CaV2O5 (Cmcm) was studied in r2SCAN+U and HSE06, where its electronic dielectric constant equals 3.30, its ε_ion equals 3.74, its refractive index equals 1.82, its refractive index anisotropy (Δn) equals 0.061, its below-gap reflectance equals 0.084 and its electronic dipole polarizability equals 11.9 Å³ per formula unit.
Within HSE06+SOC, CaTe2 (I4/mcm) is found to have an electrical conductivity per relaxation time σ/τ of the undoped material at 300 K of 4.5e-05 ×10¹⁸ per Ω m s, an electrical conductivity per relaxation time σ/τ of the undoped material at 600 K of 0.040 ×10¹⁸ per Ω m s and an electrical conductivity per relaxation time σ/τ of the undoped material at 900 K of 0.48 ×10¹⁸ per Ω m s.
Within r2SCAN+U, BaSm2NiO5 (Immm) (at 300 K) is found to have a κL along a of 3.8 W/(m·K), a lattice thermal conductivity κl in the b direction of 2.5 W/(m·K) and a c-axis lattice thermal conductivity of 1.9 W/(m·K).
Ag3NbTe2S2 (Cmm2) was studied in r2SCAN and r2SCAN+rVV10, where its ωLO,max equals 399 cm^-1.